{"compound": "Zr(NMe2)4 adsorbed on hydroxylated monoclinic HfO2(-111), with 2.3 terminal OH and 2.3 bridging OH per nm²", "system": "coverage 0.76 per nm², intact", "method": "r2SCAN+rVV10", "remark": "at best metastable, as a reacted form is lower in r2SCAN+rVV10", "shortest bond from adsorbate N to surface Hf [Å]": 2.34, "shortest bond from adsorbate Zr to surface O [Å]": 2.17, "shortest hydrogen bond (O-H···N, from the surface's H to the acceptor) [Å]": 1.74, "largest change in Zr-N bond length on adsorption [Å]": 0.293, "largest change in C-N bond length on adsorption [Å]": 0.039, "largest change in C-H bond length on adsorption [Å]": -0.013}